Simulation summary

optB86b-vdW predicts that ZrSSe (Se/Zr/S, bottom to top) atop monolayer SnS₂, AbC AcB stacking (atomic planes listed from the bottom, A/B/C for anions, layers strained to share one in-plane unit cell) (remark: not checked against measurements) has a Δφ (electrostatic potential in vacuum, above minus below) of 126.3 mV, an interlayer shear mode of rigid layers of 15.6 cm⁻¹ and an interlayer breathing mode of rigid layers of 33.6 cm⁻¹.